With r²SCAN, we obtain for CaPdAuZn (R3m) (on the lattice of CaPdCuZn) a resistivity–mean free path product in the basal plane of 11.57 10⁻¹⁶ Ω m² and a c-axis resistivity–mean free path product of 19.91 10⁻¹⁶ Ω m².
Calculations on BaSr (P-6m2) with BLYP yield a resistivity–mean free path product in the basal plane of 41.71 10⁻¹⁶ Ω m² and a c-axis resistivity–mean free path product of 36.28 10⁻¹⁶ Ω m².
Calculations on NbRhCo₂ (P4/mmm, no. 123) with SG4 yield a resistivity–mean free path product in the basal plane of 9.446 10⁻¹⁶ Ω m² and a c-axis resistivity–mean free path product of 8.708 10⁻¹⁶ Ω m².
With GGA-PBEsol, we obtain for Y₃PTe₂ (P3̄m1, no. 164) a resistivity–mean free path product in the basal plane of 19.18 10⁻¹⁶ Ω m², a c-axis resistivity–mean free path product of 21.04 10⁻¹⁶ Ω m², a ν (Hill average) of 0.268, a vL (polycrystal) of 4.662 km/s, an isotropic aggregate VS of 2.626 km/s and a Debye temperature derived from elastic moduli of 293.7 K.
With GGA-PBEsol, we obtain for ordered Ta₂Al₀.₅Ga₀.₅ (I422, no. 97) a resistivity–mean free path product in the basal plane of 17.10 10⁻¹⁶ Ω m², a c-axis resistivity–mean free path product of 9.814 10⁻¹⁶ Ω m², a ν (Hill average) of 0.247, a vL (polycrystal) of 5.116 km/s, an isotropic aggregate VS of 2.967 km/s and a Debye temperature derived from elastic moduli of 383.9 K.
With GGA-PBEsol, we obtain for LaPt₂PdSi₂ (P3̄m1, no. 164) a resistivity–mean free path product in the basal plane of 11.77 10⁻¹⁶ Ω m², a c-axis resistivity–mean free path product of 82.35 10⁻¹⁶ Ω m², a ν (Hill average) of 0.347, a vL (polycrystal) of 4.496 km/s, an isotropic aggregate VS of 2.178 km/s and a Debye temperature derived from elastic moduli of 279.8 K.
Calculations on calcium diazenide (I4/mmm, no. 139) (on the lattice of SrN2) with GGA-PBEsol yield a resistivity–mean free path product in the basal plane of 15.52 10⁻¹⁶ Ω m² and a c-axis resistivity–mean free path product of 7.364 10⁻¹⁶ Ω m².
With r²SCAN, we obtain for Rh₂CuSn (P4/mmm, no. 123) a resistivity–mean free path product in the basal plane of 17.25 10⁻¹⁶ Ω m² and a c-axis resistivity–mean free path product of 16.15 10⁻¹⁶ Ω m².
Calculations on TaNi2Cu (P4/mmm) with r²SCAN yield a resistivity–mean free path product in the basal plane of 8.446 10⁻¹⁶ Ω m² and a c-axis resistivity–mean free path product of 10.51 10⁻¹⁶ Ω m².
Calculations on ZrPdGe (P6̄m2, no. 187) with r²SCAN yield a resistivity–mean free path product in the basal plane of 27.04 10⁻¹⁶ Ω m² and a c-axis resistivity–mean free path product of 9.391 10⁻¹⁶ Ω m².
Calculations on Si₃C (P3m1, no. 156) with r²SCAN yield a resistivity–mean free path product in the basal plane of 26.98 10⁻¹⁶ Ω m² and a c-axis resistivity–mean free path product of 56.00 10⁻¹⁶ Ω m².
Calculations on scandium antimonide (P6₃/mmc, no. 194) (at 0.5 GPa) with GGA-PBEsol yield a resistivity–mean free path product in the basal plane of 34.57 10⁻¹⁶ Ω m² and a c-axis resistivity–mean free path product of 53.40 10⁻¹⁶ Ω m².
Calculations on MgSc2C (R-3m) (on the lattice of MgSc2O) with r²SCAN yield a resistivity–mean free path product in the basal plane of 13.88 10⁻¹⁶ Ω m² and a c-axis resistivity–mean free path product of 102.8 10⁻¹⁶ Ω m².
Calculations on InGeTe₂ (R3̄m, no. 166) with GGA-PBEsol yield a resistivity–mean free path product in the basal plane of 15.49 10⁻¹⁶ Ω m² and a c-axis resistivity–mean free path product of 14.42 10⁻¹⁶ Ω m².
Calculations on Zr₂ZnGa (P4/mmm, no. 123) with r²SCAN yield a resistivity–mean free path product in the basal plane of 9.250 10⁻¹⁶ Ω m² and a c-axis resistivity–mean free path product of 28.95 10⁻¹⁶ Ω m².
Calculations on Ti₂ZnGa (P4/mmm, no. 123) with r²SCAN yield a resistivity–mean free path product in the basal plane of 8.615 10⁻¹⁶ Ω m² and a c-axis resistivity–mean free path product of 17.31 10⁻¹⁶ Ω m².
Calculations on CuNiIn3 (P3m1) with GGA-PBEsol yield a resistivity–mean free path product in the basal plane of 13.94 10⁻¹⁶ Ω m², a c-axis resistivity–mean free path product of 20.21 10⁻¹⁶ Ω m², a ν (Hill average) of 0.310, a vL (polycrystal) of 4.210 km/s, an isotropic aggregate VS of 2.209 km/s and a Debye temperature derived from elastic moduli of 281.0 K.
Calculations on TiPtCu₂ (P4/mmm, no. 123) with r²SCAN yield a resistivity–mean free path product in the basal plane of 6.735 10⁻¹⁶ Ω m² and a c-axis resistivity–mean free path product of 9.330 10⁻¹⁶ Ω m².
Calculations on Y₂PdTe (R3̄m, no. 166) with GAM yield a resistivity–mean free path product in the basal plane of 24.93 10⁻¹⁶ Ω m² and a c-axis resistivity–mean free path product of 20.21 10⁻¹⁶ Ω m².
With r²SCAN, we obtain for HfZrMoZn (P4mm, no. 99) a resistivity–mean free path product in the basal plane of 8.642 10⁻¹⁶ Ω m² and a c-axis resistivity–mean free path product of 13.50 10⁻¹⁶ Ω m².
Calculations on CsN2 (I4/mmm) (on the lattice of CsO2) with r²SCAN yield a resistivity–mean free path product in the basal plane of 21.99 10⁻¹⁶ Ω m² and a c-axis resistivity–mean free path product of 12.29 10⁻¹⁶ Ω m².
Calculations on Ba₂Cu (P3̄m1, no. 164) with GGA-PBEsol yield a resistivity–mean free path product in the basal plane of 23.65 10⁻¹⁶ Ω m² and a c-axis resistivity–mean free path product of 22.13 10⁻¹⁶ Ω m².
With GGA-PBEsol, we obtain for MgRh₂B₂ (I4/mmm, no. 139) a resistivity–mean free path product in the basal plane of 23.48 10⁻¹⁶ Ω m², a c-axis resistivity–mean free path product of 33.68 10⁻¹⁶ Ω m², a ν (Hill average) of 0.303, a vL (polycrystal) of 6.770 km/s, an isotropic aggregate VS of 3.600 km/s and a Debye temperature derived from elastic moduli of 531.0 K.
With GGA-PBEsol, we obtain for ordered Ti₀.₅Hf₀.₅N (R3̄m, no. 166) a resistivity–mean free path product in the basal plane of 6.826 10⁻¹⁶ Ω m² and a c-axis resistivity–mean free path product of 7.838 10⁻¹⁶ Ω m².